{"compound": "KInBr₄", "space_group": "Pnna, #52", "method": "r2SCAN+rVV10", "enthalpy of formation [eV per atom]": -1.3}
{"compound": "Mo₄Ni₃Al₅B₄", "space_group": "Pmmm, #47", "method": "GGA-PBEsol", "enthalpy of formation [eV per atom]": -0.5}
{"compound": "Sr3PdGa5", "space_group": "P-62m", "method": "GGA-PBEsol", "enthalpy of formation [eV per atom]": -0.5}
{"compound": "HgF", "space_group": "I4/mmm, #139", "method": "r²SCAN", "enthalpy of formation [eV per atom]": -1.4, "lab value": "formation enthalpy -492 kJ/mol for Hg2F2 (tetragonal, 298 K)"}